Calculated properties

| formula | symmetry | system | functional | remark | surface formation energy [J/m2] |
|---|---|---|---|---|---|
| (11-20) RhF3 surface | R-3c | film thickness 7.3 Å | PET-MAD-S 1.6 (machine-learned potential) | - | 1.37 |
| (10-10) WP surface | P63mc | film thickness 7.8 Å | MACE-MPA-0 (machine-learned potential) | - | 0.17 |
| (100) V2Al5 surface | P4/mbm | film thickness 4.5 Å | DFT (PBEsol) | - | 2.14 |
| (0001) TaNb2Ru9 surface | P-3m1 | film thickness 13.3 Å | DFT (PBEsol) | - | 2.57 |
| (11-20) 2H-LiNbS2 surface | P63/mmc | film thickness 5.0 Å | DFT (PBEsol) | - | 1.57 |
| (11-20) InGa4P3As2 surface | R3m | film thickness 6.0 Å | MACE-MPA-0 (machine-learned potential) | - | 0.60 |
| TiTaGe2Si2 | F222 | (110) surface, 6.3 Å film | vdW-DF | doubtful: it includes the strain energy of another functional's geometry | 1.38 |
| (110) Al2Cu surface | Immm | film thickness 4.5 Å | DFT-LDA | doubtful: it includes the strain energy of another functional's geometry | 1.04 |
| SrCuO2 | Cmcm | (001) surface, 8.0 Å film | optB86b-vdW | doubtful: it includes the strain energy of another functional's geometry | 0.97 |
| (010) MoPt2-type VPt2 surface | - | film thickness 7.6 Å | DFT (PBE) | - | 2.65 |
| TiSi | Cmmm | (010) surface, 6.3 Å film | PW91 | doubtful: it includes the strain energy of another functional's geometry | 1.08 |
| (110) YSc2N3 surface | I4/mmm | film thickness 4.6 Å | PET-OMAD-S+D3(BJ) (machine-learned potential) | - | 1.65 |
| (100) tetragonal Sr2MgWO6 surface | - | film thickness 8.2 Å | DFT (PBEsol) | doubtful: it includes the strain energy of another functional's geometry | 1.48 |
| (001) NaBiSe2 surface | Fd-3m | film thickness 15.1 Å | DFT (PBE) | - | 0.22 |
| (10-10) FeBC surface | P63mc | film thickness 4.7 Å | DFT (PBE) | doubtful: the cells may differ in a second way, such as a distortion that only some of them made, so their differences needn't come from the stated change | 1.64 |
| BaSrCuO3 | C2/m | (100) surface, 13.0 Å film | MACE-MPA-0 (machine-learned potential) | - | 0.43 |